DFT results

TiTaAlN (#187), neutral point defect Ti_{Ta}, 32-atom cell, from the pure elements | GGA-PBEsol | E_form: -1.2 eV
La₂Rh₃GaSi₄ (#115), neutral point defect Siᵢ, 30-atom cell, from the pure elements | MACE-MPA-0 (machine-learned potential) | E_form: 1.5 eV
Cd₄Zn₃SeTe₆ (#160), neutral point defect V_{Cd} (site 1 of 4), 42-atom cell, from the pure elements | r²SCAN | E_form: 2.6 eV
YSc₄In₃N₈ (#6), neutral point defect Y_{In} (site 2 of 3), 32-atom cell, from the pure elements | r²SCAN | E_form: -4.1 eV
TiMo₃C₂N₂ (#187), neutral point defect V_{Mo} (next to 3 C and 3 N), 32-atom cell, from the pure elements | LDA (remark: doubtful: it includes the strain energy of another functional's geometry) | E_form: 3.5 eV
BeO (#176), neutral point defect Heᵢ, 36-atom cell, Be-rich | PET-OMat-S (machine-learned potential) | E_form: 0.3 eV
TiPdZn₂ (#216), neutral point defect Pd_{Zn} (next to 4 Pd and 4 Zn), 32-atom cell, from the pure elements | WC (remark: doubtful: it includes the strain energy of another functional's geometry) | E_form: 0.1 eV
Y3ScIn4 (P4/mmm), neutral Y vacancy (14-fold site), 32-atom cell, from the pure elements | r2SCAN+SOC (remark: doubtful: it includes the strain energy of another functional's geometry) | E_form: 1.5 eV
MgV₃O₄F₄ (#6), neutral point defect Vac_{O} (site 1 of 4), 24-atom cell, from the pure elements | GGA-PBEsol | E_form: 5.9 eV
KIn₂ClBr₂ (#139), neutral point defect V_{K}, 30-atom cell, from the pure elements | vdW-DF3-opt2 (remark: doubtful: it includes the strain energy of another functional's geometry) | E_form: 3.2 eV
Sr₃MgAg₈ (#8), neutral point defect Srᵢ, 36-atom cell, from the pure elements | PET-OMAD-S (machine-learned potential) (remark: doubtful: a label or description may not fit the structure that was computed) | E_form: 1.2 eV
MgPd₁₄In (#123), neutral point defect Bᵢ, 32-atom cell, from the pure elements | GGA-PBEsol | E_form: -0.6 eV
ScIn₂Al₂N₅ (#8), neutral point defect In_{Al} (site 2 of 2), 30-atom cell, from the pure elements | LDA (remark: doubtful: it includes the strain energy of another functional's geometry) | E_form: 2.7 eV
NbMo₅Pt₂ (#115), neutral point defect V_{Pt}, 32-atom cell, from the pure elements | r²SCAN | E_form: 3.6 eV
Y₂Ir₄GaGe₃ (#115), neutral point defect V_{Ge} (4-fold site), 30-atom cell, from the pure elements | r²SCAN | E_form: 1.6 eV
MgCuAs (#62), neutral point defect V_{Mg} (8-fold site), 48-atom cell, from the pure elements | LDA (remark: doubtful: it includes the strain energy of another functional's geometry) | E_form: 1.1 eV
YPd5Si (P4/mmm), neutral Si-on-Pd antisite (11-fold site), 28-atom cell, from the pure elements | GGA-PBEsol | E_form: 1.6 eV
Sc₅CO₅ (#12), neutral point defect V_{O} (site 3 of 3), 33-atom cell, from the pure elements | r2SCAN+D3(BJ) (remark: doubtful: it includes the strain energy of another functional's geometry) | E_form: 7.2 eV
LaRhSiN (#129), neutral point defect V_{La}, 32-atom cell, from the pure elements | MACE-MPA-0 (machine-learned potential) | E_form: 3.7 eV
SnGeSi₆ (#156), neutral point defect Ge_{Si} (site 4 of 6), 32-atom cell, from the pure elements | LDA (remark: doubtful: it includes the strain energy of another functional's geometry) | E_form: -0.1 eV
Nb3MoCo8 (P3m1), neutral Nb vacancy (next to 12 Co, 1 Mo and 3 Nb), 36-atom cell, from the pure elements | SOGGA (remark: doubtful: it includes the strain energy of another functional's geometry) | E_form: 3.8 eV
Ba₆AgN (#148), neutral point defect V_{Ag}, 32-atom cell, from the pure elements | HSE06 (remark: doubtful: it includes the strain energy of another functional's geometry) | E_form: 0.3 eV
SrLaSi₃ (#63), neutral point defect La_{Sr}, 30-atom cell, from the pure elements | PET-OMAD-S (machine-learned potential) | E_form: -0.7 eV
Fe₆BSi₂ (#157), neutral point defect Fe_{Si}, 27-atom cell, from the pure elements | r2SCAN+rVV10 | E_form: 1.6 eV
AlBr₄ (#2), neutral point defect Liᵢ, 30-atom cell, from the pure elements | mBEEF (remark: doubtful: it includes the strain energy of another functional's geometry) | E_form: -2.0 eV
Ag₄Al₃ (#71), neutral point defect V_{Ag} (next to 6 Ag and 6 Al), 35-atom cell, Ag-rich | r²SCAN | E_form: 0.8 eV
ZrTe₃, neutral point defect V_{Zr} in a sheet, 32-atom cell, Te-rich | LDA (remark: doubtful: it includes the strain energy of another functional's geometry) | E_form: 1.7 eV
Ga8P3As2Sb3 (P3m1), neutral Ga-on-Sb antisite (site 3 of 3), 48-atom cell, from the pure elements | GGA-PBEsol (remark: doubtful) | E_form: 0.5 eV
MgHgZnS3 (P3m1), neutral Zn vacancy (site 2 of 2), 48-atom cell, from the pure elements | r2SCAN+D3(BJ) | E_form: 4.3 eV
LaRhSn3 (I4mm), neutral B interstitial, 25-atom cell, from the pure elements | r2SCAN+SOC (remark: doubtful: it includes the strain energy of another functional's geometry) | E_form: 2.1 eV
Mg4Pd2Sn5 (P2/m), neutral Mg vacancy (next to 4 Pd), 33-atom cell, from the pure elements | GGA-PBEsol | E_form: 1.6 eV
PtPd₃Bi₈ (#148), neutral point defect Bi_{Pd}, 24-atom cell, from the pure elements | r2SCAN+SOC (remark: doubtful: it includes the strain energy of another functional's geometry) | E_form: 1.6 eV